DFT results

freestanding anatase (I41/amd) TiO2 (100) slab with 8 cation layers, 2×1 surface unit cell, area 72 Å², NH3 adsorbed on both sides, 2 on each | one-shot HSE06 on r²SCAN+rVV10 orbitals and geometries (remark: not checked against measurements; sensitive to the arrangement of H; one-shot gaps come out too wide in this compound; the k-mesh can miss a band edge) | mean electron affinity χ of the two faces, referenced to the bulk conduction band minimum: 2.79 eV
the first transition state in the aqueous cleavage of the B-O bond of B(OH)2-OSi(OH)3 (a cluster model of borosilicate glass) by NH2O⁻, 3 further explicit waters, etchant at 1 mol/L, associative path; at this point: B-O forms | B3LYP-D4/C-PCM | B–O(leaving group) distance: 1.390 Å | modulus of the imaginary frequency ωi: 157 cm⁻¹ | interatomic distance r(B-O) for the developing bond: 2.171 Å | angle between the forming bond and the leaving-group bond: 100 °